DFT results

Calculations on InGa3Sb4 (space group P-43m) with revTPSS yield an energy of mixing from InSb and GaSb in the F-43m structure of 14.17 meV/atom.